Simulation summary

rhombohedral GaSiS (R-3m, No. 166) / optB86b-vdW / cell volume per atom 21.6 Å³ per atom
Al2Ti3O2N4 (R-3m), (0001) surface / r2SCAN / work function φ 2.76 eV
Ba4Bi2Te (I-42d), neutral Te vacancy, Te-rich / r2SCAN+rVV10 / E_f 4.66 eV
hexagonal Ru3Pt2 (0001) (P63/mmc, No. 194) / r2SCAN / surface energy 1.20 J m-2
orthorhombic RbGa2Al5O2N6 (Cmc21, No. 36) / r2SCAN+rVV10 / shear modulus 86 GPa / tensile modulus 212 GPa
PbMg4Zn14Sn3Te2O32 (C2), Li on Zn's site / r2SCAN, against HSE06's band edges / depth of the deepest CTL from the closest band edge 1.12 eV / energy of the defect's acceptor level (E_VBM = 0) 1.12 eV
cubic Ti2MoFe (110) (Fm-3m, No. 225) / r2SCAN / work function φ 4.53 eV
Zr2C (R-3m) / r2SCAN+rVV10 / net magnetization 0.00 μB/atom